Simulation summary

clean (111) surface of rhodium, band of the bend of CH bonded to two C and Co (the 2nd highest in wavenumber of 6 such; one mode per cell) at the reacting site after the step CoCp(CO)2 → Co(C5H5)(CO)* + CO*, cell covering 1.0 square nanometres
functional: r2SCAN+rVV10
remark: such values missed their lab check in r2SCAN+rVV10; the product may have lower forms
wave number (harmonic): 1272 cm⁻¹
harmonic frequency with H replaced by D: 999 cm⁻¹

Ru(0001) with a (2×2) O adlayer at quarter-monolayer coverage in hcp hollows, band of the symmetric Pt-C stretch of CH3 bonded to Pt (one mode per cell) at the reacting site after the step Pt(MeCp)Me3 → C9H15Pt* + H* (Pt(MeCp)Me3 dissociates at a C-H bond of the ring's methyl), cell covering 1.0 square nanometres
functional: rev-vdW-DF2
remark: such values missed their lab check in r2SCAN+rVV10; the product may have lower forms
wave number (harmonic): 547 cm⁻¹

SiO₂(101) (α-cristobalite, 4.9 single silanols/nm²), band of the Si-O stretch of OH bonded to Si (mixed with the bend of OH bonded to Si; motion of the slab's own bonds; 5 modes per cell) at the reacting site after the step Hf-O-H* + AlMe3 → Hf-O-AlMe2* + CH4 (earlier: HfCl4 binds at O-H and loses Cl as HCl, then H2O replaces the grafted group's Cl with OH, releasing HCl (three times)), cell covering 1.6 square nanometres
functional: DFT-PBEsol
remark: such values missed their lab check in r2SCAN+rVV10; the product may have lower forms
intensity-weighted centroid of the harmonic frequencies: 927 cm⁻¹

amorphous InGaZnO₄ surface carrying 6.9 × 10¹⁴ OH/cm², band of the rock of CH3 bonded to Al (the higher in wavenumber of 2 such; 2 modes per cell) at the reacting site before the step O-H* + O-AlMe2* → (O)2AlMe* + CH4 (earlier: AlMe3 monomer binds at O-H and loses Me as CH4), cell covering 1.2 square nanometres
functional: DFT-PBEsol
remark: such values missed their lab check in r2SCAN+rVV10; one small patch, and a learned potential made the glass
intensity-weighted centroid of the harmonic frequencies: 681 cm⁻¹

GaN(0001) with H₂O on one quarter of the topmost Ga atoms and OH on all the others, band of the Ga-O stretch of OH bonded to Ga (mixed with the torsion of OH bonded to Ga; 10 modes per cell), cell covering 1.0 square nanometres
functional: rev-vdW-DF2
remark: the slab has an unscreened polarization field
intensity-weighted centroid of the harmonic frequencies: 574 cm⁻¹

bare Ir(111), band of the bend of IrH bonded to 9 Ir (the lower in wavenumber of 2 such; one mode per cell) at the reacting site after the step Pt(MeCp)Me3 → C9H15Pt* + H* (Pt(MeCp)Me3 dissociates at a C-H bond of the ring's methyl), 1.0 nm² cell
functional: r2SCAN+rVV10
remark: such values missed their lab check in r2SCAN+rVV10; the product may have lower forms
wave number (harmonic): 403 cm⁻¹
harmonic frequency with H replaced by D: 286 cm⁻¹

4H-SiC (space group P6₃mc), nearest-neighbor Si_C–Si_C pair, 4H polytype, charge +2, Cs symmetry, local vibrational mode: the highest of 3, in a phonon gap
functional: HSE06 at r2SCAN's lattice
remark: its lab check passed, but had no case like this
wave number within the harmonic approximation: 667 cm⁻¹

bare β-Si3N4(0001), band of the antisymmetric Si-N stretch of N bonded to three Si (mixed with the skeletal bend at Si bonded to four N; the lower in wavenumber of 2 such; one mode per cell) at the reacting site after the step SiMe3(NMe2) → SiMe3* + NMe2*, 1.5 nm² cell
functional: r2SCAN+rVV10
remark: such values missed their lab check in r2SCAN+rVV10; the product may have lower forms
wave number (harmonic): 866 cm⁻¹
harmonic frequency with H replaced by D: 861 cm⁻¹

ferroelectric orthorhombic HfO₂, nearest-neighbor V_O–C_O pair, charge +2, at a 3-fold site of O, C1 symmetry, local vibrational mode: the only one, an asymmetric O-C-Hf stretch
functional: HSE06 at r2SCAN's lattice
remark: its lab check passed, but had no case like this
wave number within the harmonic approximation: 941 cm⁻¹

bare hexagonal La2O3(0001), band of the La-O stretch of O bonded to La and Mo (mixed with the Mo-O stretch of O bonded to three La and Mo; the higher in wavenumber of 2 such; one mode per cell) at the reacting site after the step MoO2Cl2 → MoO2Cl* + Cl*, 1.2 nm² cell
functional: rev-vdW-DF2
remark: such values missed their lab check in r2SCAN+rVV10; the product may have lower forms
wave number (harmonic): 450 cm⁻¹

(2×1)-reconstructed Si(100) surface with each dimer atom capped by a single H, band of the symmetric C-H stretch of CH3 bonded to C (6 modes per cell) at the reacting site after the step Si-H* + Hf(NEt2)4 → Si-Hf(NEt2)3* + HNEt2, cell covering 1.2 square nanometres
functional: r2SCAN+rVV10
remark: the product may have lower forms
intensity-weighted centroid of the harmonic frequencies: 3015 cm⁻¹
band position with Morse anharmonic correction: 2886 cm⁻¹
harmonic frequency with H replaced by D: 2166 cm⁻¹

2H-MoS₂ (space group P6₃/mmc), nearest-neighbor Hᵢ–Cl_S pair, 2H polytype, at the measured lattice, charge -1, Cs symmetry, local vibrational mode: the 2nd highest of 4
functional: RPBE
harmonic vibrational frequency (72-site supercell, single k-point): 1192 cm⁻¹

clean (110) surface of molybdenum, band of the in-plane vibration of H bonded to three Mo (the lower in wavenumber of 2 such; one mode per cell) at the reacting site after the step N2H4 → NHNH2* + H* (N2H4 dissociates at a bond to H), cell covering 1.1 square nanometres
functional: r2SCAN+rVV10
remark: such values missed their lab check in r2SCAN+rVV10; the product may have lower forms
wave number (harmonic): 787 cm⁻¹
harmonic frequency with H replaced by D: 557 cm⁻¹

zinc-blende SiGe, nearest-neighbor P_Ge–B_Ge pair, an ordered alloy, charge 0, Cs symmetry, local vibrational mode: the 3rd highest of 10
functional: DFT-r2SCAN
wave number within the harmonic approximation: 565 cm⁻¹
harmonic vibrational frequency (64-site supercell, single k-point): 559 cm⁻¹
harmonic local-mode frequency with boron-10 substituted for the defect's boron-11 atom: 587 cm⁻¹
harmonic vibrational frequency with silicon-30 substituted for silicon-28 at a site 2.12 Å from the defect's boron atom: 563 cm⁻¹